Computed values

Q: What does RPBE give for NbO4V (I4_1md) (FM state)?
A: The magnetization M is 0.3 Bohr magnetons per atom.

Q: What does PBEsol give for WMoCo6 (P-6m2) (+1% biaxial strain in the (0001) plane, other dimensions held)?
A: The magnetization M is 0.2 Bohr magnetons per atom.

Task: estimate the LDA result for a sheet of AsMn2PS6 (biaxially strained in plane by +6%).
Answer: magnetization M 0.8 Bohr magnetons per atom

Task: estimate the r²SCANh result for Li2VO3 (Cc) (spins alternating (001) planes).
Answer: magnetization M 0.0 Bohr magnetons per atom

Task: estimate the RPBE result for CoRu (Pm-3m) (in the unit cell of CoFe).
Answer: magnetization M 0.8 Bohr magnetons per atom

Q: What does r²SCAN give for cobalt monoaluminide (CoAl) (R-3m) (FM state)?
A: The magnetization M is 0.7 Bohr magnetons per atom.

Task: estimate the PBEsol result for Li4TaCo3O8 (R-3m) (-1.5% uniaxial strain along [0001]) (remark: doubtful).
Answer: magnetization M 0.6 Bohr magnetons per atom

Task: estimate the r²SCAN result for rock-salt chromium mononitride (remark: not the ground state).
Answer: magnetization M 1.5 Bohr magnetons per atom

Task: estimate the PBEsol result for stannite-type copper iron tin selenide (remark: not the ground state).
Answer: magnetization M 0.5 Bohr magnetons per atom

Q: What does r²SCAN give for MoN2O2Y2 (P-6m2) (at p = 2.5 GPa)?
A: The magnetization M is 0.2 Bohr magnetons per atom.

Q: What does r²SCAN give for BiErNi (F-43m) (in the unit cell of ScNiBi)?
A: The magnetization M is 1.0 Bohr magnetons per atom.

Task: estimate the PBE result for AgCoSn (I4/mmm).
Answer: magnetization M 0.2 Bohr magnetons per atom

Task: estimate the PBE+U result for AsCoO4Tl (C2/c).
Answer: magnetization M 0.0 Bohr magnetons per atom

Q: What does PBE give for AuErNi4 (F-43m)?
A: The magnetization M is 0.7 Bohr magnetons per atom.

Q: What does PBEsol give for FePtSb (P-62m) (at p = 6 GPa)?
A: The magnetization M is 0.8 Bohr magnetons per atom.

Q: What does LDA give for Fe3Rh (R-3m)?
A: The magnetization M is 2.0 Bohr magnetons per atom.
Experimentally, Fe0.75Rh0.25 (alloy) has a saturation moment per atom of 2.39 μB (0 K).